Within r²SCAN, orthorhombic PbAl2S4 (Cccm) is found to have a ρ of 3.95 g cm⁻³, an E_hull (compound itself excluded from the hull) of 12 meV atom⁻¹ and an energy of cohesion of 4.24 eV atom⁻¹. When PbAl2S4 (tetragonal) is measured, the density is 4.08 g/cm³ (X-ray density).
Within r2SCAN+rVV10, trigonal Ga2Se3 (P-3m1) is found to have a ρ of 5.63 g cm⁻³, an E_hull (compound itself excluded from the hull) of 169 meV atom⁻¹ and an energy of cohesion of 3.36 eV atom⁻¹. Experimentally, Ga2Se3 (phase not stated) has a cohesive energy of 3.37 eV per atom (heats of formation).
Within r²SCAN, orthorhombic Ba3AlSb3 (Cmce) is found to have a ρ of 4.87 g cm⁻³, an E_hull (compound itself excluded from the hull) of -38 meV atom⁻¹ and an energy of cohesion of 3.62 eV atom⁻¹. Experimentally, it has a density of 4.998 g/cm³ (orthorhombic, calculated from the unit cell, X-ray diffraction).
GaIr2O6 (P-421m) was studied in r²SCAN, where its ρ equals 9.76 g cm⁻³, its E_hull (compound itself excluded from the hull) equals -3 meV atom⁻¹, its energy of cohesion equals 5.01 eV atom⁻¹ and its electronic density of states at the Fermi level N(EF) equals 0.33 per eV per atom.
orthorhombic Cu2SnSe2S (Cmc2_1) was studied in r²SCAN, where its ρ equals 5.44 g cm⁻³, its E_hull (compound itself excluded from the hull) equals 41 meV atom⁻¹ and its energy of cohesion equals 3.52 eV atom⁻¹.
rhombohedral Mg3WO6 (R-3) was studied in r²SCAN, where its ρ equals 5.38 g cm⁻³, its E_hull (compound itself excluded from the hull) equals 33 meV atom⁻¹ and its energy of cohesion equals 5.76 eV atom⁻¹.
rhombohedral CaLa2SnO6 (R-3) was studied in r²SCAN, where its ρ equals 6.11 g cm⁻³, its E_hull (compound itself excluded from the hull) equals 32 meV atom⁻¹ and its energy of cohesion equals 6.11 eV atom⁻¹.
Within GGA-PBEsol, orthorhombic BaPdBi (Pnma) is found to have a ρ of 9.11 g cm⁻³, an E_hull (compound itself excluded from the hull) of 9 meV atom⁻¹ and an electronic density of states at the Fermi level N(EF) of 0.81 per eV per atom.
hexagonal CdS (P6_3mc) was studied in r2SCAN+rVV10, where its ρ equals 4.79 g cm⁻³, its E_hull (compound itself excluded from the hull) equals -394 meV atom⁻¹ and its energy of cohesion equals 2.99 eV atom⁻¹. Experiment gives CdS (hexagonal, P63mc) a density of 4.826 g/cm³ (single crystal, 298 K). Experiment gives CdS (phase not stated) a cohesive energy of 132 kcal/mol, or 2.86 eV per atom (four-coordinate structure).
Within r2SCAN+rVV10, calcite-type TiBO3 (R-3c) is found to have a ρ of 3.80 g cm⁻³, an E_hull (compound itself excluded from the hull) of 31 meV atom⁻¹ and an energy of cohesion of 6.86 eV atom⁻¹.
Within r²SCAN, cubic Ca4Al6O12S (I-43m) is found to have a ρ of 2.47 g cm⁻³, an E_hull (compound itself excluded from the hull) of 11 meV atom⁻¹ and an energy of cohesion of 6.15 eV atom⁻¹.
Within r²SCAN, α-Zr (P6_3/mmc) (spin-restricted) is found to have a ρ of 6.45 g cm⁻³, an energy of cohesion of 5.68 eV atom⁻¹ and an electronic density of states at the Fermi level N(EF) of 0.764 per eV per atom. Experiment gives Zr (P63/mmc) a cohesive energy of 6.316 eV per atom (sublimation energy). Experiment gives Zr (α, P63/mmc) a density of 6.5 g/cm³.